Simulation summary

trigonal HgMg3SeTe3 [P3m1] | PET-MAD-S 1.6 (machine-learned potential) (remark: without LO-TO splitting) | highest optical phonon frequency at Γ: 302 1/cm